DFT results

Y on Mg's site in MgZnO2 [Pmc21] (an ordered alloy) was studied in DFT-HSE06, where its shortest Y–O bond length, q = +1 equals 2.12 Å and its Y off-site displacement, q = +1 equals 0.09 Å.